Computed values

| crystal | symmetry | case | theory | remark | result |
|---|---|---|---|---|---|
| ScAl3 | No. 221 | isolated [100] nanowire with a diameter of 0.46 nm, made, 4-atom Al3Sc repeat unit, axial transport at 300 K | r2SCAN meta-GGA | not checked against measurements; magnetic here, unlike the bulk, perhaps spuriously | ballistic conductance G_b 1.98 G₀; ballistic electrical conductance divided by cross-section area 0.917 ×10¹⁵ S/m²; ratio of ballistic conductance per cross-sectional area to that of the bulk 1.58; relative conductivity σ/σ_bulk (constant-τ approximation, same τ for both) 0.644; ratio of majority-spin to total ballistic conductance 50 % |
| amorphous InGaZnO4 of low density (5.24 g/cm³) | - | O atom (bonded to 1 In and 2 Ga at 1.86 to 2.12 Å), defect-free, quenched sample 8 | r2SCAN meta-GGA | such values missed their lab check; a learned potential made the glass | ¹⁷O quadrupole coupling constant (C_Q) 5.29 MHz; asymmetry parameter η of the electric field gradient tensor 0.29 |
| third transition state in the aqueous cleavage of the Si-O bond of Si(OSiH3)3-OH (a cluster model of SiO2) by HF with H3O⁺ | - | 3 further explicit waters, etchant at 1 mol/L, its parts already together, associative path; at this point: Si-O breaks | ωB97M-V/SMD//B3LYP-D4 | - | Si–O(leaving group) Wiberg bond index 0.20; charge of the central Si in Knizia's intrinsic atomic orbital scheme 1.95 e; IAO charge on the leaving O -0.72 e |
| gaseous MoHF⁻ | - | sextet, anion of: fluorohydridomolybdenum | ωB97X-D3(BJ) | - | zero-point energy correction 0.146 eV |